Computed values

At the DFT-PBEsol level, As2 Ga6 In1 P5 (R3m) shows an energy of formation of -0.33 eV per atom.